K2Li2HfS4 (C2/m) was studied in HSE06 hybrid DFT, where its crystal density equals 3.432 g/cm^3, its avg. NN distance r_NN equals 2.567 Å, its length of lattice vector a equals 14.34 Å, its b equals 3.865 Å, its cell parameter along the c axis equals 7.420 Å and its conventional-cell β equals 110.2 degrees.

Within MACE-MPA-0 (machine-learned potential), MgVBr6 (R-3) (+3% biaxial strain in the (0001) plane) is found to have a volume of 29 Å3/atom.